Calculated properties

PBEsol run on AuCuSn2 [P312], (11-20) surface, 3.7 Å film finished: density of states within about 0.2 eV of the Fermi level = 0.422 states/eV per atom
PBEsol run on GeSiC [Imm2], (010) surface, 3.4 Å film (remark: doubtful) finished: density of states within about 0.2 eV of the Fermi level = 0.178 states/eV per atom
PBE run on rock-salt ZrN [Fm-3m], (001) surface, 6.9 Å film finished: density of states within about 0.2 eV of the Fermi level = 0.326 states/eV per atom
PBE run on zinc-blende NbN, (1 1 0) facet, film 10.1 angstroms in thickness finished: density of states within about 0.2 eV of the Fermi level = 0.611 states/eV per atom
r2SCAN run on NiFe [C2/m], (0 0 1) facet, film 4.3 angstroms in thickness finished: density of states within about 0.2 eV of the Fermi level = 0.808 states/eV per atom, spin polarisation near the Fermi level = -58.93 %, largest spin moment on one atom = 3.094 μB
LDA run on Ni2B [I4/mcm], (101) surface, 8.1 Å film finished: density of states within about 0.2 eV of the Fermi level = 0.634 states/eV per atom
PBEsol run on PtPdGe2 [Pmn21], (1 0 0) facet, film 3.7 angstroms in thickness finished: density of states within about 0.2 eV of the Fermi level = 0.391 states/eV per atom
LDA+SOC run on AcH2 [Fm-3m], (1 1 1) facet, film 6.7 angstroms in thickness (remark: doubtful) finished: density of states within about 0.2 eV of the Fermi level = 0.613 states/eV per atom
r2SCAN run on CaMn2P2 [P-3m1], (11-20) surface, 7.5 Å film finished: density of states within about 0.2 eV of the Fermi level = 0.628 states/eV per atom, spin polarisation near the Fermi level = -8.50 %, largest spin moment on one atom = 3.283 μB
AM05 run on NiH, thin film exposing the (001) face, film thickness ~7 Å (remark: doubtful) finished: density of states within about 0.2 eV of the Fermi level = 0.539 states/eV per atom
LDA run on CaBi2 [Cmcm], (1 1 0) facet, film 9.1 angstroms in thickness finished: density of states within about 0.2 eV of the Fermi level = 0.403 states/eV per atom
LDA run on NiCuAl2 [P4/mmm], (110) surface, 4.1 Å film finished: density of states within about 0.2 eV of the Fermi level = 0.370 states/eV per atom